First-principles data

compound & space group & system & functional & remark & result \\
\hline
Pd$_{4}$W & I4/m & - & BEEF-vdW & - & density of states N(E) averaged over approximately E$_{F}$ ± 0.4 eV 0.730 states/eV per atom \\
AlIn$_{2}$Sb$_{3}$ & P1 & substitutional Si on the Sb site (next to 3 Al, 1 In and 2 Sb), 1/18 substitution & GGA-PBEsol & - & density of states N(E) averaged over approximately E$_{F}$ ± 0.4 eV 0.397 states/eV per atom \\
PdCu2Se4 & Imma & neutral Se-on-Pd antisite, 28-atom cell & HSEsol & - & density of states N(E) averaged over approximately E$_{F}$ ± 0.4 eV 0.471 states/eV per atom \\
Tl$_{13}$Na$_{3}$K$_{8}$ & R-3m & - & MS0 & doubtful: the average over energy may be far from the value at the Fermi level itself, and can even change the other way & density of states N(E) averaged over approximately E$_{F}$ ± 0.4 eV 0.434 states/eV per atom \\
Ga$_{2}$Cu$_{2}$ScY & P-3m1 & substitutional Zr on the Sc site, 1/6 substitution & r2SCAN meta-GGA & - & density of states N(E) averaged over approximately E$_{F}$ ± 0.4 eV 0.488 states/eV per atom \\
Ti$_{3}$LaO$_{7}$ & P2$_{1}$/m & substitutional S on the O site (site 5 of 7), 1/28 substitution & mBEEF & doubtful: the average over energy may be far from the value at the Fermi level itself, and can even change the other way & density of states N(E) averaged over approximately E$_{F}$ ± 0.4 eV 0.311 states/eV per atom \\
MoP2 & Cmc21 & Rh substituting for Mo, 1 in 12 & HISS & - & density of states N(E) averaged over approximately E$_{F}$ ± 0.4 eV 0.077 states/eV per atom \\
Co2VSiGe & Cmcm & - & PBEsol+SOC & - & density of states N(E) averaged over approximately E$_{F}$ ± 0.4 eV 1.029 states/eV per atom; maximum local spin moment 0.786 μ_B; highest atom-resolved orbital moment m$_{L}$ in absolute value 0.004 μ_B \\
anti-CdI2-type dititanium oxide & - & substitutional Pb on the Ti site, 1/18 substitution & AM05 & - & density of states N(E) averaged over approximately E$_{F}$ ± 0.4 eV 0.453 states/eV per atom \\
NbHf$_{5}$N$_{6}$ & R32 & substitutional Sn on the Hf site (site 2 of 2), with 10% tin & r2SCAN-L & - & density of states N(E) averaged over approximately E$_{F}$ ± 0.4 eV 0.304 states/eV per atom \\
ZnTi$_{3}$O & Cmcm & - & DFT-LDA & - & density of states N(E) averaged over approximately E$_{F}$ ± 0.4 eV 0.752 states/eV per atom \\
Zn$_{6}$BaSi$_{2}$ & P4/mmm & - & GGA-PBEsol & - & density of states N(E) averaged over approximately E$_{F}$ ± 0.4 eV 0.264 states/eV per atom \\
Co2HfSi2 & I4/mmm & Ir substituting for Co, 1 in 10 & mBEEF & - & density of states N(E) averaged over approximately E$_{F}$ ± 0.4 eV 0.431 states/eV per atom \\
PtAg3 & Pm-3m & Mo substituting for Pt, 11.1% Mo & r2SCAN meta-GGA & - & density of states N(E) averaged over approximately E$_{F}$ ± 0.4 eV 0.304 states/eV per atom; spin polarization near the Fermi level -1.34 %; total spin magnetic moment of the cell 4.493 μ_B; maximum local spin moment 3.300 μ_B \\
CaPdAlSi2 & I-4m2 & neutral Si vacancy, 45-atom cell & GGA-PBEsol & - & density of states N(E) averaged over approximately E$_{F}$ ± 0.4 eV 0.252 states/eV per atom \\
Cu6InGa & P-6m2 & neutral In-on-Cu antisite (site 2 of 2), 24-atom cell & HSE06 hybrid DFT & - & density of states N(E) averaged over approximately E$_{F}$ ± 0.4 eV 0.240 states/eV per atom \\
Al$_{4}$Zn$_{3}$La$_{2}$Mg & C222 & substitutional Sn on the Al site (site 1 of 3), 1/12 substitution & r2SCAN meta-GGA & - & density of states N(E) averaged over approximately E$_{F}$ ± 0.4 eV 0.309 states/eV per atom \\
Ni$_{3}$PdGeSi$_{3}$ & R3 & neutral Pd-on-Ni antisite, 32-atom supercell & HSE12s & doubtful: the average over energy may be far from the value at the Fermi level itself, and can even change the other way & density of states N(E) averaged over approximately E$_{F}$ ± 0.4 eV 0.270 states/eV per atom \\
Ru3AuAl4 & Pmmm & Pd substituting for Ru (14-fold site), 1 in 12 & GGA-PBEsol & - & density of states N(E) averaged over approximately E$_{F}$ ± 0.4 eV 0.242 states/eV per atom \\
Sn$_{2}$VTa$_{5}$ & P-4m2 & substitutional Hf on the vanadium site, 1/4 substitution & HSE12s & - & density of states N(E) averaged over approximately E$_{F}$ ± 0.4 eV 0.792 states/eV per atom \\
C49-titanium disilicide & - & - & DFT-LDA & - & density of states N(E) averaged over approximately E$_{F}$ ± 0.4 eV 0.291 states/eV per atom \\
Zr2CoNi3Si4 & P-4m2 & neutral Co-on-Zr antisite, 40-atom cell & r2SCAN meta-GGA & - & density of states N(E) averaged over approximately E$_{F}$ ± 0.4 eV 0.363 states/eV per atom; spin polarization near the Fermi level 10.19 %; total spin magnetic moment of the cell 6.237 μ_B; maximum local spin moment 2.021 μ_B \\
NiLaCa$_{2}$Ba & P4/mmm & - & vdW-DF2 & - & density of states N(E) averaged over approximately E$_{F}$ ± 0.4 eV 1.040 states/eV per atom \\
Y3NiGa3Sn2 & P31m & neutral Ga-on-Sn antisite, 27-atom cell & optPBE-vdW & - & density of states N(E) averaged over approximately E$_{F}$ ± 0.4 eV 0.468 states/eV per atom \\
Sr4Ru2CoNiSi4 & I-42m & - & r2SCAN+rVV10 & - & density of states N(E) averaged over approximately E$_{F}$ ± 0.4 eV 0.538 states/eV per atom; ΔE$_{mix}$ vs. P-4m2 Sr$_{2}$RuCoSi$_{2}$ and P-4m2 Sr$_{2}$RuNiSi$_{2}$ -1.367 meV/atom \\
AlZnBa$_{2}$ & R3m & substitutional Ge on the Al site, 1/7 substitution & vdW-DF2 & - & density of states N(E) averaged over approximately E$_{F}$ ± 0.4 eV 1.118 states/eV per atom \\
Ta2NbO6 & P42/mnm & neutral Nb vacancy, 36-atom cell & MS-B86bl & - & density of states N(E) averaged over approximately E$_{F}$ ± 0.4 eV 0.180 states/eV per atom \\
ZnHf$_{4}$N$_{2}$S & P-6m2 & substitutional O on the N site, 1/8 substitution & r2SCAN+rVV10 & - & density of states N(E) averaged over approximately E$_{F}$ ± 0.4 eV 0.310 states/eV per atom \\
Co$_{2}$MgP$_{2}$ & I4/mmm & substitutional In on the Mg site, 1/5 substitution & vdW-DF2 & - & density of states N(E) averaged over approximately E$_{F}$ ± 0.4 eV 0.617 states/eV per atom \\
SnSbAs$_{2}$ & R3m & - & DFT-LDA & - & density of states N(E) averaged over approximately E$_{F}$ ± 0.4 eV 0.422 states/eV per atom \\
Al$_{4}$CuNiCo$_{2}$ & Amm2 & neutral Cu-on-Ni antisite, 32-atom supercell & r2SCAN+rVV10 & - & density of states N(E) averaged over approximately E$_{F}$ ± 0.4 eV 0.440 states/eV per atom \\
Sr2Cu3O5 & Cmmm & Br substituting for O (site 1 of 3), 10% Br & MS-PBEl & - & density of states N(E) averaged over approximately E$_{F}$ ± 0.4 eV 0.157 states/eV per atom \\